- B atom on the Si dangling-bond site, back-bonded to two Si and one O, near the SiO2/Si(001) interface, 1.3 Å on the silicon side of interface no. 1: HSE06 (remark: one site in one model) net spin magnetic moment in charge state 0 0.00 μ_B, shortest bond length of the B atom, to O, charge state 0 1.344 Å, Q(B) from IAO analysis, charge state 0 0.04 e